First-principles data

formula, space group, method, energy of mixing from In2Ga2As3Sb and In2Al2As3Sb in the Pmm2 structure [meV/atom]
In2AlGaAs3Sb, Pmm2, r2SCAN meta-GGA, -9.356